Computed values

wurtzite AlSb, (11-20) in-plane biaxial strain of +1%, no out-of-plane cell relaxation by DFT (PBE) → hole mass (harmonic mean over directions) 0.183 m_e, energy relative to the unstrained cell 2.164 meV/atom, mean in-plane stress, positive in tension 1.160 GPa [experiment: unstrained AlSb (zincblende, F-43m): hole mass = 0.4 m_e (300 K)]
tetragonal Ruddlesden-Popper Sr3Hf2O7 (I4/mmm), +1.6% biaxial strain parallel to (001) by PW91 → hole mass (harmonic mean over directions) 1.422 m_e
orthorhombic Ba3 Hf1 O9 Ti2 (Pmm2), -0.8% biaxial strain parallel to (001) by r2SCAN meta-GGA (remark: doubtful) → hole mass (harmonic mean over directions) 1.309 m_e
rhombohedral Ca1 Hg1 Mg2 O4 (R3m) by PBE+D3(BJ) → hole mass (harmonic mean over directions) 1.334 m_e
orthorhombic Ag1 Cl3 Li2 (Immm), +1.6% biaxial strain parallel to (100) by DFT (PBEsol) (remark: doubtful) → hole mass (harmonic mean over directions) 1.323 m_e
ZrSiO4 (Imm2), +3.6% shear strain between [100] and [001] by DFT (PBE) (remark: doubtful) → hole mass (harmonic mean over directions) 2.946 m_e
Mg3Hg3Se5S (Cm) by DFT (PBE) → hole mass (harmonic mean over directions) 0.144 m_e
tetragonal La1 Na1 O6 Zr2 (P4/mmm), in the NaLaTi2O6 lattice by DFT (PBE) (remark: doubtful) → hole mass (harmonic mean over directions) 0.751 m_e
orthorhombic Cl1 I1 In2 (Amm2), ε_[010] = +0.75%, uniaxial by DFT-LDA → hole mass (harmonic mean over directions) 0.223 m_e, energy relative to the unstrained cell 0.087 meV/atom, uniaxial stress, positive in tension 0.117 GPa
PbZnS2 (P-6m2) by DFT-LDA → hole mass (harmonic mean over directions) 1.262 m_e
monoclinic Hf1 O8 Ti3 (Pm), -2% biaxial strain parallel to (001) by DFT (PBE) (remark: doubtful) → hole mass (harmonic mean over directions) 3.920 m_e
monoclinic Cd6 S1 Te6 Zn1 (Cm), -0.5% biaxial strain parallel to (100) by DFT (PBE) → hole mass (harmonic mean over directions) 0.162 m_e